Q: What does HSE06 give for Ge on Si's site next to interstitial C in diamond cubic Si (space group Fd-3m) (charge +1, spin 1/2, about Cs symmetry, nucleus: Si with 1 C at 1.85 Å and 3 Si at 2.34 to 2.45 Å, 1.85 Å from the atom with the most spin) (remark: sensitive to the k-mesh; rough, as it's sensitive to the k-mesh; the isotropic part lacks core polarization)?
A: The principal ²⁹Si hyperfine value (smallest in size) is 31.1 MHz, the principal ²⁹Si hyperfine value (middle in size) is 31.1 MHz and the principal ²⁹Si hyperfine value (largest in size) is 32.6 MHz.